Computed values

Zr5Al2Te2 (Cmce); r²SCAN; unscreened plasma energy of free electrons: 1.70 eV; least unscreened plasma energy over polarisations: 1.48 eV; lowest plasmon: 17.23 eV; sunlight absorbed by an opaque piece: 48 %; daylight through a 10 nm film: 31 %; width of hyperbolic range: 0.00 eV
Ti2NiPdCu2Ga2 (P-4m2); r²SCAN; unscreened plasma energy of free electrons: 3.04 eV; least unscreened plasma energy over polarisations: 2.95 eV; lowest plasmon: 14.95 eV; sunlight absorbed by an opaque piece: 49 %; daylight through a 10 nm film: 31 %; width of hyperbolic range: 0.00 eV
YMnCoSi2 (I-4m2); r²SCAN; unscreened plasma energy of free electrons: 3.19 eV; least unscreened plasma energy over polarisations: 2.83 eV; lowest plasmon: 17.01 eV; sunlight absorbed by an opaque piece: 48 %; daylight through a 10 nm film: 29 %; width of hyperbolic range: 0.00 eV
Sc5In3 (P6_3/mcm); r²SCAN; unscreened plasma energy of free electrons: 1.71 eV; least unscreened plasma energy over polarisations: 1.63 eV; lowest plasmon: 12.75 eV; plasmonic quality −ε1/ε2 at 633 nm: 0.36; sunlight absorbed by an opaque piece: 46 %; daylight through a 10 nm film: 41 %
BaAg2Al (R-3m); r²SCAN; unscreened plasma energy of free electrons: 5.15 eV; least unscreened plasma energy over polarisations: 2.02 eV; lowest plasmon: 8.00 eV; plasmonic quality −ε1/ε2 at 633 nm: 1.2; sunlight absorbed by an opaque piece: 36 %; daylight through a 10 nm film: 55 %
Zr4C2AsS (P-6m2); r²SCAN; unscreened plasma energy of free electrons: 3.67 eV; least unscreened plasma energy over polarisations: 2.05 eV; lowest plasmon: 19.68 eV; sunlight absorbed by an opaque piece: 50 %; daylight through a 10 nm film: 37 %; width of hyperbolic range: 0.00 eV
Sc2HfNi3 (Cmmm); r²SCAN; unscreened plasma energy of free electrons: 5.36 eV; least unscreened plasma energy over polarisations: 4.71 eV; lowest plasmon: 13.59 eV; sunlight absorbed by an opaque piece: 42 %; daylight through a 10 nm film: 42 %; width of hyperbolic range: 0.00 eV
DyNiSi2 (Cmcm); r²SCAN; unscreened plasma energy of free electrons: 4.85 eV; least unscreened plasma energy over polarisations: 3.94 eV; lowest plasmon: 17.22 eV; sunlight absorbed by an opaque piece: 46 %; daylight through a 10 nm film: 27 %; width of hyperbolic range: 0.00 eV
Ta2IrPd6 (C2/m); r²SCAN; unscreened plasma energy of free electrons: 3.50 eV; least unscreened plasma energy over polarisations: 3.08 eV; lowest plasmon: 23.37 eV; sunlight absorbed by an opaque piece: 40 %; daylight through a 10 nm film: 18 %; width of hyperbolic range: 0.00 eV
Sr3Fe2PdO9 (P-3m1); r2SCAN+U; unscreened plasma energy of free electrons: 1.81 eV; least unscreened plasma energy over polarisations: 1.71 eV; lowest plasmon: 5.90 eV; sunlight absorbed by an opaque piece: 64 %; daylight through a 10 nm film: 47 %; width of hyperbolic range: 0.00 eV
LaGaGe (Cc); r²SCAN; unscreened plasma energy of free electrons: 2.18 eV; least unscreened plasma energy over polarisations: 2.06 eV; lowest plasmon: 13.97 eV; sunlight absorbed by an opaque piece: 47 %; daylight through a 10 nm film: 29 %; width of hyperbolic range: 0.00 eV
SrAu4As2 (P42/mnm); r²SCAN; unscreened plasma energy of free electrons: 3.70 eV; least unscreened plasma energy over polarisations: 3.07 eV; lowest plasmon: 12.11 eV; sunlight absorbed by an opaque piece: 47 %; daylight through a 10 nm film: 27 %; width of hyperbolic range: 0.00 eV
Rb2PtI5 (Cmmm); r2SCAN+rVV10; unscreened plasma energy of free electrons: 2.25 eV; least unscreened plasma energy over polarisations: 0.28 eV; lowest plasmon: 1.96 eV; width of clear window above plasmon: 0.99 eV; sunlight absorbed by an opaque piece: 68 %; daylight through a 10 nm film: 65 %
Pt5AlSi (P4/mmm); r²SCAN; unscreened plasma energy of free electrons: 4.50 eV; least unscreened plasma energy over polarisations: 4.37 eV; lowest plasmon: 18.60 eV; plasmonic quality −ε1/ε2 at 633 nm: 0.10; sunlight absorbed by an opaque piece: 40 %; daylight through a 10 nm film: 16 %
Ba2CuOsO6 (I4/mmm); r2SCAN+U; unscreened plasma energy of free electrons: 1.75 eV; least unscreened plasma energy over polarisations: 1.23 eV; lowest plasmon: 0.92 eV; width of clear window above plasmon: 0.99 eV; sunlight absorbed by an opaque piece: 77 %; daylight through a 10 nm film: 73 %
YGaGe (Cc); r²SCAN; unscreened plasma energy of free electrons: 1.85 eV; least unscreened plasma energy over polarisations: 1.79 eV; lowest plasmon: 14.99 eV; sunlight absorbed by an opaque piece: 45 %; daylight through a 10 nm film: 24 %; width of hyperbolic range: 0.00 eV
AgZnIn (P4/nmm); r²SCAN; unscreened plasma energy of free electrons: 7.28 eV; least unscreened plasma energy over polarisations: 5.20 eV; lowest plasmon: 10.07 eV; plasmonic quality −ε1/ε2 at 633 nm: 1.1; sunlight absorbed by an opaque piece: 20 %; daylight through a 10 nm film: 13 %
HfIr6Zn5 (Cmmm); r²SCAN; unscreened plasma energy of free electrons: 5.71 eV; least unscreened plasma energy over polarisations: 5.43 eV; lowest plasmon: 19.60 eV; sunlight absorbed by an opaque piece: 41 %; daylight through a 10 nm film: 29 %; width of hyperbolic range: 0.00 eV
Ca6MgIn5 (Cmmm); r²SCAN; unscreened plasma energy of free electrons: 4.84 eV; least unscreened plasma energy over polarisations: 4.02 eV; lowest plasmon: 10.53 eV; plasmonic quality −ε1/ε2 at 633 nm: 0.38; sunlight absorbed by an opaque piece: 35 %; daylight through a 10 nm film: 30 %
MnFe7 (Im-3m); r²SCAN; unscreened plasma energy of free electrons: 5.69 eV; lowest plasmon: 9.00 eV; plasmonic quality −ε1/ε2 at 633 nm: 0.01; sunlight absorbed by an opaque piece: 40 %; daylight through a 10 nm film: 29 %; mean interband ε2 from 800 to 2500 nm: 21
MnCo3C (Pm-3m); r²SCAN; unscreened plasma energy of free electrons: 3.50 eV; lowest plasmon: 12.60 eV; sunlight absorbed by an opaque piece: 47 %; daylight through a 10 nm film: 20 %; mean interband ε2 from 800 to 2500 nm: 24
Au2NiAl (P4/mmm); r²SCAN; unscreened plasma energy of free electrons: 5.70 eV; least unscreened plasma energy over polarisations: 3.99 eV; lowest plasmon: 14.76 eV; sunlight absorbed by an opaque piece: 38 %; daylight through a 10 nm film: 17 %; width of hyperbolic range: 0.00 eV
Ba3Pd2O7 (I4/mmm); r²SCAN; unscreened plasma energy of free electrons: 3.60 eV; least unscreened plasma energy over polarisations: 0.28 eV; sunlight absorbed by an opaque piece: 57 %; daylight through a 10 nm film: 66 %; width of hyperbolic range: 0.54 eV; mean interband ε2 from 800 to 2500 nm: 5.7
Ce2AmBi3 (P-3m1); r2SCAN+rVV10; unscreened plasma energy of free electrons: 1.72 eV; least unscreened plasma energy over polarisations: 1.32 eV; lowest plasmon: 9.98 eV; sunlight absorbed by an opaque piece: 61 %; daylight through a 10 nm film: 37 %; width of hyperbolic range: 0.00 eV
LaY5S6 (C2/m); r²SCAN; unscreened plasma energy of free electrons: 5.94 eV; least unscreened plasma energy over polarisations: 5.83 eV; lowest plasmon: 3.01 eV; width of clear window above plasmon: 0.00 eV; plasmonic quality −ε1/ε2 at 633 nm: 3.2; sunlight absorbed by an opaque piece: 24 %
MgAu5 (C2/m); r²SCAN; unscreened plasma energy of free electrons: 7.45 eV; least unscreened plasma energy over polarisations: 7.05 eV; plasmonic quality −ε1/ε2 at 633 nm: 2.1; sunlight absorbed by an opaque piece: 22 %; daylight through a 10 nm film: 48 %; width of hyperbolic range: 0.00 eV
RhGeSe4 (C2/m); r2SCAN+rVV10; unscreened plasma energy of free electrons: 3.03 eV; least unscreened plasma energy over polarisations: 1.88 eV; lowest plasmon: 20.64 eV; sunlight absorbed by an opaque piece: 53 %; daylight through a 10 nm film: 24 %; width of hyperbolic range: 0.00 eV
La3MgPt8 (R3m); r²SCAN; unscreened plasma energy of free electrons: 3.04 eV; least unscreened plasma energy over polarisations: 2.90 eV; lowest plasmon: 12.24 eV; sunlight absorbed by an opaque piece: 42 %; daylight through a 10 nm film: 21 %; width of hyperbolic range: 0.00 eV
ZrGaAl (P-6m2); r²SCAN; unscreened plasma energy of free electrons: 3.23 eV; least unscreened plasma energy over polarisations: 2.96 eV; lowest plasmon: 16.09 eV; sunlight absorbed by an opaque piece: 48 %; daylight through a 10 nm film: 23 %; width of hyperbolic range: 0.00 eV
hcp nickel (P6_3/mmc); r²SCAN; unscreened plasma energy of free electrons: 7.16 eV; least unscreened plasma energy over polarisations: 6.82 eV; plasmonic quality −ε1/ε2 at 633 nm: 0.83; sunlight absorbed by an opaque piece: 27 %; daylight through a 10 nm film: 21 %; width of hyperbolic range: 0.00 eV; vs lab value: Ni (Fm-3m): plasma energy 4.9 eV
YPt5Si2 (Immm); r²SCAN; unscreened plasma energy of free electrons: 3.62 eV; least unscreened plasma energy over polarisations: 3.17 eV; lowest plasmon: 17.67 eV; sunlight absorbed by an opaque piece: 44 %; daylight through a 10 nm film: 24 %; width of hyperbolic range: 0.00 eV
FeNi9Si2 (P4/mmm); r²SCAN; unscreened plasma energy of free electrons: 2.74 eV; least unscreened plasma energy over polarisations: 2.33 eV; lowest plasmon: 19.23 eV; plasmonic quality −ε1/ε2 at 633 nm: 0.45; sunlight absorbed by an opaque piece: 32 %; daylight through a 10 nm film: 17 %